Q: What does PBE give for half-Heusler TiPtGe (F-43m) (-1% biaxial strain in the (111) plane)?
A: The calculated smallest direct gap is 1.750 eV.